Calculated properties

| Formula | Space group | Functional | Result |
|---|---|---|---|
| Ni2MnFe3(PO4)6 | R3 | r2SCAN+U | density of electronic states at ε_F 0.24 per eV per atom |
| TlNpVO6 | C2 | r2SCAN | energy above the convex hull 15 meV per atom; cohesive energy E_c 5.61 eV per atom; density ρ 5.94 g cm⁻³; formation energy per atom including spin-orbit coupling -2.472 eV per atom |
| Sr2SnGe | P2_1/m | r2SCAN | elastic stiffness C46 5.1 GPa |
| In(SeO3)F | P-1 | r2SCAN | formation enthalpy -1.57 eV per atom |
| Li2IrCuH6 | P-3m1 | r2SCAN | energy above the convex hull 39 meV per atom; cohesive energy E_c 3.14 eV per atom; density ρ 4.72 g cm⁻³; formation energy per atom including spin-orbit coupling -0.317 eV per atom |
| Cr2Ir3B5 | Imm2 | r2SCAN | shear modulus 165 GPa; E-modulus 409 GPa; Poisson's ratio σ 0.24; density ρ 12.2 g cm⁻³; bulk modulus of elasticity 262 GPa; universal anisotropy factor A_U 0.31 |
| Ni6Pt | C2/m | r2SCAN | ⟨V_Bader⟩(Ni) 10.6 Å3; ⟨V_Bader⟩(Pt) 15.9 Å3 |
| Rh4Ir | I4/m | r2SCAN | hyperbolic bandwidth 0.00 eV; ⟨ε_2^inter⟩ (800–2500 nm) 64 |
| MgCoBO4 | Pnma | r2SCAN+U | incompressibility 190 GPa |
| CsKIBr | R3m | r2SCAN+rVV10 | V/N 44.8 A^3/atom |
| Sr3SeO6 | Cc | HSE06 | calculated smallest direct gap 4.44 eV; calculated band gap including spin-orbit coupling 4.44 eV |
| Ba2InSbAs | P2_1/m | r2SCAN+rVV10 | density of electronic states at ε_F 0.51 per eV per atom |